[r²SCAN+rVV10] bare anatase TiO2(101), surface O atom (bonded to 2 Ti, and to In of the adsorbate; level with the adsorbate-free surface's top heavy atom) beside intact adsorbed InMe3, coverage 0.86 per nm²: shortest bond length O-Ti = 1.86 Å, longest bond length O-Ti = 1.90 Å, bond length O-In (to the adsorbate) = 2.35 Å